cubic boron phosphide, uniaxial strain ∥ [111]: -4.5%
functional: GGA-PBE
computed VBM–CBM gap: 0.68 eV
lab value: unstrained BP (zinc blende, F-43m): band gap 2.0 eV

BiSbSe2Te, two-dimensional crystal
functional: HSE06
computed VBM–CBM gap: 1.29 eV

monoclinic Sn2Sb2Se5 [Cm]
functional: TPSS
computed VBM–CBM gap: 0.00 eV

orthorhombic bismuth antimonate (BiSbO4) [Cmmm]
functional: GW (G0W0 from PBE)
computed VBM–CBM gap: 1.70 eV